Simulation summary

* RuNiAl2 (P4/mmm), +2% biaxial strain in the (100) plane: DFT (r2SCAN) density of states within about 0.2 eV of the Fermi energy 0.217 states/eV per atom, avg. Fermi velocity v<sub>F</sub> 6.528 10⁵ m/s, strain energy per atom 12.02 meV per atom, mean biaxial stress (tension positive) 7.524 GPa
* intermetallic Ba<sub>4</sub>Sn (I4/m): DFT (PBEsol) elastic stiffness constant C<sub>33</sub> 33.90 GPa, elastic stiffness constant C<sub>44</sub> 12.18 GPa, Poisson's ratio (Voigt–Reuss–Hill average) 0.222, v<sub>L</sub> (polycrystal) 2.222 km/s, isotropic aggregate V<sub>S</sub> 1.328 km/s, θ<sub>D</sub>^el 119.5 K
* CrRhF6 (P-31c), on the lattice of CuRhF6: hybrid DFT (HSE06) theoretical bandgap 3.76 eV
* calcium gallium sulfide CaGa<sub>2</sub>S<sub>4</sub> (I422): DFT (r2SCAN) (remark: doubtful) average electron effective mass 0.43 m_0